Computed values

Ir3Pd5 (C2/c) was studied in r2SCAN, where its enthalpy of formation equals 0.16 eV per atom.
Within HSE06+D3(BJ), LaSe5 (Cmcm) is found to have a density of states within about 0.4 eV of the Fermi energy of 0.347 states/eV per atom.
BaTa2As2O11 (R-3m) (under +1.5% shear between [1-100] and [11-20]) was studied in r2SCAN (remark: doubtful), where its reciprocal of the direction-averaged inverse hole effective mass equals 1.613 m_e.
Hf3SnS7Se (P3m1) was studied in rev-vdW-DF2, where its Voigt–Reuss–Hill shear modulus equals 25.43 GPa, its E_VRH equals 62.12 GPa, its elastic stiffness constant C11 equals 135.9 GPa, its elastic stiffness constant C12 equals 28.22 GPa and its elastic stiffness constant C13 equals 9.76 GPa.
C5H8NO3PSe (P2_1/c) was studied in HSE06+D3, where its calculated band gap equals 3.17 eV.
Within HSE06+D3(BJ), TiMo2S2Se4 (P3m1) (-3% [1-100] uniaxial strain) is found to have a calculated band gap of 0.00 eV.
Within r2SCAN, Co2Cu5Al (R-3m) (-1.5% [0001] uniaxial strain) is found to have a density of states within about 0.2 eV of the Fermi energy of 0.458 states/eV per atom, a spin polarisation in the vicinity of the Fermi level of -37.65 % and a maximum atom-resolved spin moment of 1.921 Bohr magnetons.
RbRuS2 (C2/c) was studied in PET-OMat-S (machine-learned potential), where its enthalpy of formation equals -0.67 eV per atom.
MnAg2Sn (Fm-3m) was studied in PET-OMat-S (machine-learned potential), where its atomic volume equals 18.7 Å³/atom.
Pt3TiTeSe7 (Cm) (+1.6% biaxial strain in the (001) plane, other dimensions held) was studied in BEEF-vdW (remark: doubtful: it relaxed to a cell whose proportions differ from the given one's by over 8%), where its calculated smallest valence-to-conduction band gap at the same k-point equals 0.500 eV.
Zn2SnGeAs4 (Aem2) was studied in PET-OMat-S (machine-learned potential), where its Voigt–Reuss–Hill shear modulus equals 29.56 GPa, its E_VRH equals 74.74 GPa, its highest phonon frequency at q = 0 for the cell used in the calculation equals 253.9 cm^-1, its ΔE vs. I-4 order equals 22.85 meV atom⁻¹, its Hill-averaged Poisson ratio equals 0.264 and its vL (polycrystal) equals 4.231 km/s.
Within GLLB-SC, PbSnZnSe3 (P3m1) is found to have a calculated smallest valence-to-conduction band gap at the same k-point of 2.039 eV.
Within rVV10, C7BrF4N (Pna2_1) (P = 1 GPa) is found to have an effective mass of electrons of 2.79 m_e.
Pd2Pt6Si (Immm) was studied in r2SCAN, where its atomic volume equals 14.9 Å³/atom.
Fe5Ni2 (C2/m) was studied in PBEsol, where its mean distance between the nickel site and the 8 closest atoms equals 2.438 Å.
Nb3Se2 (I4/mmm) (under biaxial strain of +3% in the (001) plane) was studied in r²SCAN+D3(BJ), where its calculated band gap equals 0.00 eV.